Computed values

r2SCAN+rVV10 gives a (001)-oriented PtGeSeS2 surface [C2/m, #12] (outermost layer S, subsurface Ge) a surface relaxation Δz of the outer S atoms (relative to the slab center, outward positive) of -0.01 Å.
r2SCAN gives a (101)-oriented BaMgGe surface [P4/nmm, #129] (outermost layer Ba, subsurface Mg) a surface relaxation Δz of the outer Ba atoms (relative to the slab center, outward positive) of -0.09 Å.